First-principles data

Task: estimate the rev-vdW-DF2 result for the band of the antisymmetric deformation of CH3 bonded to C (4 modes per cell) at the reacting site after the step O-AlMe(OiPr)* + H2O → O-Al(OH)(OiPr)* + CH4 (earlier: AlMe2(OiPr) monomer binds at O-H and loses Me as CH4) on a-InGaZnO4 surface at a coverage of 6.9 OH/nm² (1.2 nm² cell) (remark: not checked against measurements; one small patch, and a learned potential made the glass; the product may have lower forms).
Answer: infrared band strength per cell for out-of-plane polarisation 6.5 km/mol